Relaxed structures from a DFT study of Ruddlesden-Popper Sr4Ti3O10; (001) film clamped to the lattice of LaNiO3

They can include metastable forms, forms that only their symmetry keeps from distorting, and reference structures, such as a clean host or a free molecule. Many lattices were held, and may come from another functional. Learned potentials proposed many of the starting structures, and made any amorphous part.

A crystal, started in the Ruddlesden–Popper n = 3 structure (Sr4Ti3O10), relaxed in PBEsol while clamped as a (001) film:
{"group": "Cmce", "cell": {"a": 28.584, "b": 5.368, "c": 5.368}, "sites": [["O", "8d", 0.0694, 0, 0], ["O", "8d", 0.209, 0, 0], ["O", "8f", 0, 0.212, 0.712], ["O", "16g", 0.1388, 0.2244, 0.2757], ["Sr", "8d", 0.0691, 0, 0.5], ["Sr", "8d", 0.2037, 0, 0.5], ["Ti", "4a", 0, 0, 0], ["Ti", "8d", 0.1398, 0, 0]]}

A crystal, started in the Ruddlesden–Popper n = 3 structure (Sr4Ti3O10), relaxed in r2SCAN+rVV10 while clamped as a (001) film:
{"group": "Cmce", "cell": {"a": 28.591, "b": 5.382, "c": 5.382}, "sites": [["O", "8d", 0.0694, 0, 0], ["O", "8d", 0.209, 0, 0], ["O", "8f", 0, 0.2161, 0.716], ["O", "16g", 0.1388, 0.2317, 0.2683], ["Sr", "8d", 0.0692, 0, 0.5], ["Sr", "8d", 0.2036, 0, 0.5], ["Ti", "4a", 0, 0, 0], ["Ti", "8d", 0.1398, 0, 0]]}

A crystal, started in the Ruddlesden–Popper n = 3 structure (Sr4Ti3O10), relaxed in LDA while clamped as a (001) film:
{"group": "Cmce", "cell": {"a": 28.349, "b": 5.316, "c": 5.316}, "sites": [["O", "8d", 0.0694, 0, 0], ["O", "8d", 0.2091, 0, 0], ["O", "8f", 0, 0.2093, 0.7093], ["O", "16g", 0.1387, 0.2213, 0.2787], ["Sr", "8d", 0.0692, 0, 0.5], ["Sr", "8d", 0.2039, 0, 0.5], ["Ti", "4a", 0, 0, 0], ["Ti", "8d", 0.1397, 0, 0]]}
